First-principles data

- zinc aluminate spinel, [110] axis strained uniaxially by -1%: DFT-PBEsol energy relative to the unstrained cell 0.903 meV/atom, uniaxial stress, positive in tension -2.846 GPa
- epsilon-tellurium tetraiodide, [001] axis strained uniaxially by +0.75%: r2SCAN+D3(BJ) energy relative to the unstrained cell 0.101 meV/atom, uniaxial stress, positive in tension 0.125 GPa
- Pd6Se (space group R-3m), -2% uniaxial strain along [1-100]: PET-OMat-S (machine-learned potential) energy relative to the unstrained cell 0.501 meV/atom, uniaxial stress, positive in tension -0.648 GPa
- CrMnAs<sub>2</sub> (space group Pmn2<sub>1</sub>, orthorhombic), +0.5% isotropic strain within the (100) plane: MACE-MPA-0 (machine-learned potential) energy relative to the unstrained cell 0.348 meV/atom, mean in-plane stress, positive in tension 0.704 GPa
- ScGe<sub>2</sub>SbTe<sub>5</sub> (space group P3m1, trigonal), biaxially strained by +2% in the (0001) plane, cell otherwise fixed: r2SCAN+rVV10 energy relative to the unstrained cell 7.371 meV/atom, mean in-plane stress, positive in tension 2.002 GPa
- Cd<sub>4</sub>Zn<sub>2</sub>S<sub>3</sub>Te<sub>3</sub> (space group Cm, monoclinic), -1% isotropic strain within the (001) plane: DFT-PBEsol energy relative to the unstrained cell 1.839 meV/atom, mean in-plane stress, positive in tension -1.013 GPa
- anatase TiO2 (space group I41/amd), +2.25% shear strain between [001] and [110]: GFN1-xTB (tight binding) energy relative to the unstrained cell 0.618 meV/atom, shear stress 0.929 GPa
- V<sub>5</sub>S<sub>4</sub> (space group I4/m, tetragonal), +2.4% isotropic strain within the (100) plane: DFT-r2SCAN (remark: doubtful) energy relative to the unstrained cell 10.98 meV/atom